compound, space group, system, functional, remark, formation energy [eV]
HfZrTiGeO8, "I-4, tetragonal", "neutral point defect Li_i, 24-atom cell, chemical potentials of the pure elements", r2SCAN, doubtful: it includes the strain energy of another functional's geometry, 0.56